DFT results

BiCaO6Sb in #163, 300 K by r2SCAN meta-GGA -> cubic forces at classical thermal displacements percent of harmonic 14, four phonon percent of heat carrying phonons scattering 3, tunnelling percent of conductivity 3
AlH6K2Li in #166, 300 K by r2SCAN meta-GGA -> cubic forces at classical thermal displacements percent of harmonic 20, four phonon percent of heat carrying phonons scattering 8, tunnelling percent of conductivity 5
Ag2AlMnSe4 in #82, 300 K by r2SCAN+rVV10 -> cubic forces at classical thermal displacements percent of harmonic 25, four phonon percent of heat carrying phonons scattering 29, tunnelling percent of conductivity 11
CoLaO6Se in #149, 600 K by r2SCAN+U -> cubic forces at classical thermal displacements percent of harmonic 17, four phonon percent of heat carrying phonons scattering 8, tunnelling percent of conductivity 7